DFT results

compound & symmetry & system & functional & remark & specific surface energy [J/m2] \\
\hline
Pt$_{7}$InSi$_{2}$ & #139 & (118)-oriented surface & r²SCAN & - & 1.7 \\
XA-type Fe$_{2}$CoSi & - & (331)-oriented surface & r²SCAN & - & 2.5 \\
pseudocubic Si3P4 & P-43m & (100) surface & r²SCAN & - & 0.8 \\
SrLa$_{2}$O$_{4}$ & #227 & (311)-oriented surface & r²SCAN & perhaps lowered by a distortion & 0.9 \\
ScTiN2 & R-3m & (10-14) surface & r²SCAN & - & 1.4 \\
Sc$_{3}$OsCu$_{2}$ & #164 & (11-20)-oriented surface & r²SCAN & - & 1.6 \\
MnNi$_{2}$ & #65 & (201)-oriented surface & r²SCAN & - & 2.3 \\
CsAsCl$_{4}$ & #57 & (010)-oriented surface & r²SCAN & - & 0.1 \\
orthorhombic Fe$_{3}$B & #62 & (100)-oriented surface & r²SCAN & - & 2.9 \\
Ti$_{5}$NbFe$_{4}$ & #166 & (11-20)-oriented surface, no spin & r²SCAN & - & 2.5 \\
Ga$_{4}$GeSb$_{2}$Se & #82 & (100)-oriented surface & r²SCAN & - & 0.7 \\
Rb$_{2}$Pb(SeO$_{3}$)$_{2}$ & #166 & (01-12)-oriented surface & r2SCAN+rVV10 & - & 0.3 \\